First-principles data

BeHg3S4 (space group #121); rev-vdW-DF2; theoretical direct gap Eg^dir 0.36 eV
Hf2CN (space group #123); r2SCAN meta-GGA; net magnetization 0.00 Bohr magnetons per atom
GaIn2 (space group #140), (101) facet; r2SCAN+rVV10; surface formation energy 0.60 J/m²
Zn2Ca2Si3 (space group #63); r2SCAN meta-GGA; shear modulus μ 44 GPa; elastic modulus 110 GPa
ordered Mg0.5Cd0.5Se (space group #115); evGW0 from r2SCAN; smallest direct gap from eigenvalue self-consistent GW0 3.23 eV
2H-tungsten(IV) sulfide (space group #194); HSE06 hybrid DFT; theoretical direct gap Eg^dir 2.29 eV; theoretical Eg^SOC 1.49 eV; vs experimental value: smallest direct gap = 1.98 eV (300 K, A exciton transition energy, exciton binding not added), band gap = 1.3 eV (approximate)
B3 calcium monosulfide; r2SCAN meta-GGA; heat of formation -2.15 eV/atom; vs experimental value: CaS (Fm-3m): formation enthalpy = -473.2 kJ/mol, or -2.452 eV/atom (298 K)
Y2AsTe (space group #166); r2SCAN meta-GGA; heat of formation -1.76 eV/atom
barium trisulfide (space group #113); r2SCAN meta-GGA; mass density 3.85 g cm⁻³; energy above the lowest-energy combination of other phases -27 meV per atom; cohesive energy of the solid 3.99 eV/atom; vs experimental value: density = 3.94 g/cm³
Ti2In3FeO10 (space group #4); r2SCAN+U; bulk modulus B0 195 GPa
Ni4Pa3Si4 (space group #71); r2SCAN meta-GGA; mass density 9.63 g cm⁻³; energy above the lowest-energy combination of other phases -12 meV per atom; cohesive energy of the solid 5.86 eV/atom; DOS at the Fermi level 0.75 per eV per atom
kesterite SnBeCu2S4; HSE06 hybrid DFT; theoretical E_gap 1.87 eV